When PbCl2 in P2_1/m, monoclinic (+1% biaxial strain in the (100) plane) is calculated with vdW-DF2 (remark: without LO-TO splitting), the highest zone-center phonon frequency is 182 cm⁻¹.

We ran DFT-PBEsol on BaNiRhP2 in I-4m2, tetragonal (remark: without LO-TO splitting) and found that its highest zone-center phonon frequency is 368 cm⁻¹.

We ran DFT-PBEsol on InGa2Al3P6 in P-4m2 (at 1 GPa) (remark: without LO-TO splitting) and found that its highest zone-center phonon frequency is 462 cm⁻¹.

We ran SevenNet-l3i5 (machine-learned potential) on Mn4CP in I422 (remark: without LO-TO splitting) and found that its highest zone-center phonon frequency is 485 cm⁻¹.